Computed values

Within rev-vdW-DF2, cyclo[CH(SiI)CHCHCHCH]* ⟶ (Cp)* + SiI* on NbSi2(10-12) with Si termination (remark: the barrier may be too low, as DFT didn't follow the whole path) is found to have a transition-state Si–C bond length for the bond being broken of 2.70 Å, a ν‡ (magnitude of the imaginary frequency, fixed slab) of 84 cm⁻¹, a net Bader charge of the adsorbate at the transition state of -0.75 e and a ZPE difference between transition state and initial state of -0.02 eV.
decomposition of surface-bound cyclo[CH(SiCl3)CHCHCHCH] to surface cyclopentadienyl and surface SiCl3 on CoSi(100) terminated by both Co and Si was studied in rev-vdW-DF2, where its transition-state Si–C bond length for the bond being broken equals 2.62 Å, its ν‡ (magnitude of the imaginary frequency, fixed slab) equals 152 cm⁻¹, its net Bader charge of the adsorbate at the transition state equals -1.14 e and its ZPE difference between transition state and initial state equals -0.05 eV.